Computed values

compound & space group & case & functional & remark & maximum zone-center phonon frequency (no LO-TO splitting) [cm-1] \\
\hline
ZrNbAs & I4/mmm & +0.8% equibiaxial strain in (001) & PET-OMAD-S (machine-learned potential) & without LO-TO splitting & 246 \\